Calculated properties

## calcium nickel arsenide (Ca6NiAs2) [#189], (10-10)-oriented surface, d_slab = 6.8 Å
PBEsol+DMFT results
largest long-lived d-shell local moment in the paramagnetic state: 0.048 Bohr magnetons
instantaneous d-shell moment (maximum over sites): 0.851 Bohr magnetons
quasiparticle mass enhancement: 1.033

## TaRh3, (111) film, about 11 Å thick
PBEsol+DMFT results
largest long-lived d-shell local moment in the paramagnetic state: 0.097 Bohr magnetons
instantaneous d-shell moment (maximum over sites): 1.267 Bohr magnetons
quasiparticle mass enhancement: 1.135

## Cr4Fe intermetallic [#12], (100)-oriented surface, d_slab = 11.5 Å
PBEsol+DMFT results
largest long-lived d-shell local moment in the paramagnetic state: 1.177 Bohr magnetons
instantaneous d-shell moment (maximum over sites): 2.425 Bohr magnetons
quasiparticle mass enhancement: 2.094

## AgCu2MnSe4 [I-42m], Cd substituting for Ag, 1 in 4
PBEsol+DMFT results
largest long-lived d-shell local moment in the paramagnetic state: 3.222 Bohr magnetons
instantaneous d-shell moment (maximum over sites): 3.498 Bohr magnetons